MACE-MPA-0 (machine-learned potential) run on Co2LaGeP [I4mm, #107] finished: lowest ω_opt(Γ) (< 0 if imaginary) = 121.1 cm^-1
r2SCAN run on zinc silicate-II, at p = 9 GPa finished: lowest ω_opt(Γ) (< 0 if imaginary) = 83.21 cm^-1, average ε∞ = 3.213, direction-averaged n(0) = 1.793, birefringence n∥ − n⊥ relative to the optic axis = -0.020 [lab value: Zn2SiO4 (willemite) at ambient pressure: refractive index 1.691 (natural mineral); Zn2SiO4 (willemite, R-3) at ambient pressure: size of the birefringence 0.03 (at 589 nm)]
PBEsol run on NiRh5 [P4/mmm, #123], ε_[001] = -2%, uniaxial finished: lowest ω_opt(Γ) (< 0 if imaginary) = 106.3 cm^-1
PBEsol run on Bi2AuNi [P-3m1, #164], fixed NiAuSn2 cell (remark: doubtful: differences from other cells or methods may come from unequal k-meshes, smearings or other settings) finished: lowest ω_opt(Γ) (< 0 if imaginary) = 108.7 cm^-1
BEEF-vdW run on 2H-tin(IV) sulfide, +1.6% equibiaxial strain in (10-10) finished: lowest ω_opt(Γ) (< 0 if imaginary) = 179.6 cm^-1
vdW-DF3-opt1 run on GePb2Te3 [P-3m1, #164] finished: lowest ω_opt(Γ) (< 0 if imaginary) = -25.96 cm^-1
PET-MAD-S 1.6 (machine-learned potential) run on Sr4As2ClBr [P2/m, #10] finished: lowest ω_opt(Γ) (< 0 if imaginary) = 42.56 cm^-1
PBEsol run on YAl5 [P4/mmm, #123] finished: lowest ω_opt(Γ) (< 0 if imaginary) = 119.8 cm^-1